Computed values

Q: What does harmonic transition-state theory on r²SCAN+rVV10//rev-vdW-DF2 give for surface decomposition of CH₂OH* to CHOH* + H* on the Si termination of tetragonal-phase MoSi₂(112) (remark: the same calculation in rev-vdW-DF2 missed its lab check on barriers; the barrier may be too low, as DFT didn't follow the whole path)?
A: The log10 of the forward rate constant in s⁻¹ (200 °C) is -1.5, the log10 of the forward rate constant in s⁻¹ (300 °C) is 0.9 and the log10 of the forward rate constant in s⁻¹ (400 °C) is 2.7.

Q: What does harmonic transition-state theory on r²SCAN+rVV10//rev-vdW-DF2 give for the reaction Pt(CH3)3* → Pt(CH3)2* + CH3* on Pt(111) (remark: the same calculation in rev-vdW-DF2 missed its lab check on barriers)?
A: The log10 of the forward rate constant in s⁻¹ (200 °C) is 6.6, the log10 of the forward rate constant in s⁻¹ (300 °C) is 7.6, the log10 of the forward rate constant in s⁻¹ (400 °C) is 8.3 and the log10 of the backward rate constant in s⁻¹ (300 °C, per site at unit coverages) is 3.7.

Q: What does harmonic transition-state theory on RPBE//rev-vdW-DF2 give for TiCl₃* dissociation to TiCl₂* and Cl* on C54-phase TiSi₂(131) with mixed Si/Ti termination (indexed with a < b < c)?
A: The log10 of the forward rate constant in s⁻¹ (200 °C) is 3.0, the log10 of the forward rate constant in s⁻¹ (300 °C) is 4.7, the log10 of the forward rate constant in s⁻¹ (400 °C) is 5.8 and the log10 of the backward rate constant in s⁻¹ (300 °C, per site at unit coverages) is 3.2.

Task: estimate the harmonic transition-state theory on RPBE//rev-vdW-DF2 result for the elementary step Ru(CO)₄* + O* → Ru(CO)₃* + CO₂* on Ru(0001) (remark: only an estimate, as no saddle converged).
Answer: log10 of the forward rate constant in s⁻¹ (200 °C, per site at unit coverages) -4.0, log10 of the forward rate constant in s⁻¹ (300 °C, per site at unit coverages) -0.9, log10 of the forward rate constant in s⁻¹ (400 °C, per site at unit coverages) 1.3 and log10 of the backward rate constant in s⁻¹ (300 °C, per site at unit coverages) 6.0

Task: estimate the harmonic transition-state theory on rev-vdW-DF2 result for the reaction Al(CH3CH(CH2)CH3)(CH3)* → Al(CH3)* + CH3CH(CH2)CH3* on Al-terminated Al3Ta(110) (remark: this method missed its lab check on barriers; no saddle was found on the path).
Answer: log10 of the forward rate constant in s⁻¹ (200 °C) 11.7, log10 of the forward rate constant in s⁻¹ (300 °C) 12.2, log10 of the forward rate constant in s⁻¹ (400 °C) 12.7 and log10 of the backward rate constant in s⁻¹ (300 °C, per site at unit coverages) 13.1

Q: What does harmonic transition-state theory on optB88-vdW//rev-vdW-DF2 give for the reaction Ti(CH3CH(CH3)O)* → Ti(CH3C(CH3)O)* + H* on N/Ti-terminated TiN(100) (remark: the same calculation in rev-vdW-DF2 missed its lab check on barriers; the barrier may be too low, as DFT didn't follow the whole path)?
A: The log10 of the forward rate constant in s⁻¹ (200 °C) is 5.4, the log10 of the forward rate constant in s⁻¹ (300 °C) is 6.9, the log10 of the forward rate constant in s⁻¹ (400 °C) is 7.9 and the log10 of the backward rate constant in s⁻¹ (300 °C, per site at unit coverages) is 13.1.

Q: What does harmonic transition-state theory on optB88-vdW//rev-vdW-DF2 give for the reaction W(cyclo[CCHCHCHCHCH])* → W* + cyclo[CCHCHCHCHCH]* on Si-terminated tetragonal WSi2(112) (remark: the same calculation in rev-vdW-DF2 missed its lab check on barriers; only an estimate, as no saddle converged)?
A: The log10 of the forward rate constant in s⁻¹ (200 °C) is -4.6, the log10 of the forward rate constant in s⁻¹ (300 °C) is -1.3, the log10 of the forward rate constant in s⁻¹ (400 °C) is 0.9 and the log10 of the backward rate constant in s⁻¹ (300 °C, per site at unit coverages) is 10.3.

Q: What does harmonic transition-state theory on rev-vdW-DF2 give for the reaction of adsorbed Al(N(CH₃)₂)2 with adsorbed CoCl₂ to give adsorbed Al(N(CH₃)₂)2Cl and CoCl on the Al/Co-terminated (110) surface of CoAl (remark: this method missed its lab check on barriers; a lower minimum lies just before the saddle)?
A: The log10 of the forward rate constant in s⁻¹ (200 °C, per site at unit coverages) is 7.7, the log10 of the forward rate constant in s⁻¹ (300 °C, per site at unit coverages) is 8.6 and the log10 of the forward rate constant in s⁻¹ (400 °C, per site at unit coverages) is 9.2.

Q: What does harmonic transition-state theory on RPBE//rev-vdW-DF2 give for CH₂CCH* dissociation to CHCCH* + H* on the NiSi(111) surface exposing both Ni and Si?
A: The log10 of the forward rate constant in s⁻¹ (200 °C) is -0.1, the log10 of the forward rate constant in s⁻¹ (300 °C) is 2.2, the log10 of the forward rate constant in s⁻¹ (400 °C) is 3.8 and the log10 of the backward rate constant in s⁻¹ (300 °C, per site at unit coverages) is 1.9.

Task: estimate the harmonic transition-state theory on rev-vdW-DF2 result for the splitting of COOH* into CO* and OH* on the scandium/silicon-terminated (010) face of ScSi (c the shortest axis, b the longest) (remark: this method missed its lab check on barriers; the program warned about an electronic state; the saddle is mainly another motion than the bond's breaking).
Answer: log10 of the forward rate constant in s⁻¹ (200 °C) 9.8, log10 of the forward rate constant in s⁻¹ (300 °C) 10.3, log10 of the forward rate constant in s⁻¹ (400 °C) 10.8 and log10 of the backward rate constant in s⁻¹ (300 °C, per site at unit coverages) -1.7

Q: What does harmonic transition-state theory on optB88-vdW//rev-vdW-DF2 give for the elementary step Mo(NH₃)F₃* → Mo(NH₂)(HF)F₂* on β-Mo₂N(001) with Mo/N termination (remark: the same calculation in rev-vdW-DF2 missed its lab check on barriers)?
A: The log10 of the forward rate constant in s⁻¹ (200 °C) is 0.8, the log10 of the forward rate constant in s⁻¹ (300 °C) is 2.7, the log10 of the forward rate constant in s⁻¹ (400 °C) is 4.1 and the log10 of the backward rate constant in s⁻¹ (300 °C) is 11.3.

Q: What does harmonic transition-state theory on optB88-vdW//rev-vdW-DF2 give for Al(CH₃)₂Cl* dissociation to Al(CH₃)₂* + Cl* on the NiAl(110) surface exposing both Al and Ni (remark: the same calculation in rev-vdW-DF2 missed its lab check on barriers; the saddle has no imaginary mode on a rigid slab)?
A: The log10 of the forward rate constant in s⁻¹ (200 °C) is 10.3, the log10 of the forward rate constant in s⁻¹ (300 °C) is 10.8, the log10 of the forward rate constant in s⁻¹ (400 °C) is 11.1, the log10 of the backward rate constant in s⁻¹ (300 °C, per site at unit coverages) is 12.1 and the log10 of the reaction probability per collision from the gas (300 °C) is 0.0.

Q: What does harmonic transition-state theory on optB88-vdW//rev-vdW-DF2 give for CN* → C* + N* on C-precovered Rh(111) (4.0 C atoms/nm²) (1.01 nm² cell) (remark: the same calculation in rev-vdW-DF2 missed its lab check on clean surfaces' barriers; the layer rearranges into a higher form than its reference, and a lower one may exist)?
A: The log10 of the forward rate constant in s⁻¹ (200 °C) is -8.1, the log10 of the forward rate constant in s⁻¹ (300 °C) is -4.6 and the log10 of the forward rate constant in s⁻¹ (400 °C) is -2.2.

Q: What does harmonic transition-state theory on rev-vdW-DF2 give for the dissociation of SiH₂OC(CF₃)(CHC(CF₃)(O))* into hfac* and SiH₂* on the Ir(111) surface (hfac: hexafluoroacetylacetonate) (remark: this method missed its lab check on barriers; a pose with a barely broken bond is lower; further bonds break past the saddle)?
A: The log10 of the forward rate constant in s⁻¹ (200 °C) is 6.7, the log10 of the forward rate constant in s⁻¹ (300 °C) is 7.9 and the log10 of the forward rate constant in s⁻¹ (400 °C) is 8.7.

Q: What does harmonic transition-state theory on r²SCAN+rVV10//rev-vdW-DF2 give for the reaction Rh(CH2CHCH2)(CO)2* → Rh(CO)2* + CH2CHCH2* on Si-terminated MnP-type RhSi(011) (axes b < a < c) (remark: the same calculation in rev-vdW-DF2 missed its lab check on barriers)?
A: The log10 of the forward rate constant in s⁻¹ (200 °C) is 12.0, the log10 of the forward rate constant in s⁻¹ (300 °C) is 12.3, the log10 of the forward rate constant in s⁻¹ (400 °C) is 12.5, the log10 of the backward rate constant in s⁻¹ (300 °C, per site at unit coverages) is 6.6 and the log10 of the reaction probability per collision from the gas (300 °C) is 0.0.

Q: What does harmonic transition-state theory on r²SCAN+rVV10//rev-vdW-DF2 give for SiO(ads) → O(ads) + Si(ads) on γ-TiAl(110) (Al-terminated) (remark: the same calculation in rev-vdW-DF2 missed its lab check on barriers; the saddle has no imaginary mode on a rigid slab; the slab's lower magnetic state isn't used)?
A: The log10 of the forward rate constant in s⁻¹ (200 °C) is 12.4, the log10 of the forward rate constant in s⁻¹ (300 °C) is 12.5, the log10 of the forward rate constant in s⁻¹ (400 °C) is 12.5, the log10 of the backward rate constant in s⁻¹ (300 °C, per site at unit coverages) is 6.0 and the log10 of the reaction probability per collision from the gas (300 °C) is 0.0.